Calculated properties

* H/Ru(10$\bar{1}$5) adlayer system with atomic H, surface cell area 1.35 nm²: RPBE//rev-vdW-DF2 mean energy of formation per adsorbate from H$_2$(g) at 0.7 per nm² -0.49 eV, mean energy of formation per adsorbate from H$_2$(g) at 3.0 per nm² -0.52 eV, mean energy of formation per adsorbate from H$_2$(g) at 5.9 per nm² -0.50 eV, mean energy of formation per adsorbate from H$_2$(g) at 8.9 per nm² -0.44 eV, mean energy of formation per adsorbate from H$_2$(g) at 11.8 per nm² -0.41 eV, mean energy of formation per adsorbate from H$_2$(g) at 14.8 per nm² -0.38 eV
* CHC(ads) on Mo(111), surface cell area 1.2 nm²: RPBE//rev-vdW-DF2 mean reaction energy per adsorbate for forming the adlayer from CH$_4$(g) and H$_2$(g), at 10.0 nm⁻² 3.06 eV
* SiCl adlayer on Si-terminated C54-TiSi$_2$(111), surface cell area 1.36 nm²: r2SCAN+rVV10//rev-vdW-DF2 (remark: not checked against measurements; the surface itself rearranges) Ē_f per adsorbate (θ = 2.9 nm⁻², zero of energy: SiH$_4$(g), HCl(g), H$_2$(g)) -1.21 eV, Ē_f per adsorbate (θ = 4.4 nm⁻², zero of energy: SiH$_4$(g), HCl(g), H$_2$(g)) -1.20 eV, Ē_f per adsorbate (θ = 8.8 nm⁻², zero of energy: SiH$_4$(g), HCl(g), H$_2$(g)) -1.11 eV, Ē_f per adsorbate (θ = 10.3 nm⁻², zero of energy: SiH$_4$(g), HCl(g), H$_2$(g)) -0.98 eV
* adsorbed (CH$_3$)$_3$CN layer on Si-terminated h-MoSi$_2$(10$\bar{1}$1), surface cell area 1.78 nm²: rev-vdW-DF2 (remark: not checked against measurements) Ē_f per adsorbate (θ = 0.6 nm⁻², zero of energy: CH$_4$(g), NH$_3$(g), H$_2$(g)) 1.68 eV, Ē_f per adsorbate (θ = 1.1 nm⁻², zero of energy: CH$_4$(g), NH$_3$(g), H$_2$(g)) 1.68 eV, Ē_f per adsorbate (θ = 1.7 nm⁻², zero of energy: CH$_4$(g), NH$_3$(g), H$_2$(g)) 1.69 eV, Ē_f per adsorbate (θ = 2.2 nm⁻², zero of energy: CH$_4$(g), NH$_3$(g), H$_2$(g)) 1.71 eV, Ē_f per adsorbate (θ = 2.8 nm⁻², zero of energy: CH$_4$(g), NH$_3$(g), H$_2$(g)) 1.84 eV, Ē_f per adsorbate (θ = 3.4 nm⁻², zero of energy: CH$_4$(g), NH$_3$(g), H$_2$(g)) 2.05 eV
* an adlayer of SiH on Si-terminated CoSi2(111), 1.12 nm² cell: RPBE//rev-vdW-DF2 (remark: not checked against measurements) mean reaction energy per adsorbate for forming the adlayer from SiH$_4$(g) and H$_2$(g), at 0.9 nm⁻² -0.57 eV, mean reaction energy per adsorbate for forming the adlayer from SiH$_4$(g) and H$_2$(g), at 2.7 nm⁻² -0.59 eV, mean reaction energy per adsorbate for forming the adlayer from SiH$_4$(g) and H$_2$(g), at 5.4 nm⁻² -0.44 eV, mean reaction energy per adsorbate for forming the adlayer from SiH$_4$(g) and H$_2$(g), at 8.1 nm⁻² -0.41 eV, mean reaction energy per adsorbate for forming the adlayer from SiH$_4$(g) and H$_2$(g), at 9.0 nm⁻² -0.33 eV, mean reaction energy per adsorbate for forming the adlayer from SiH$_4$(g) and H$_2$(g), at 9.9 nm⁻² -0.24 eV